Simulation summary

With r2SCAN+U, we obtain for the (100) surface of Co2FeAu3O6 (C2/m) an E_vac − E_VBM of 5.1 eV.

Calculations on a (11-20)-oriented surface of 4H polytype of InSb with r²SCAN yield an E_vac − E_VBM of 4.9 eV. Experiment gives InSb (F-43m) an ionisation energy of 4.77 eV (photothreshold).

Calculations on a (001)-oriented surface of SrTiPd2Bi2 (I-42d, No. 122) with r²SCAN yield an E_vac − E_VBM of 3.6 eV.

With r²SCAN, we obtain for a (110)-oriented surface of half-Heusler ScNiSb (non-spin-polarized) an E_vac − E_VBM of 3.9 eV.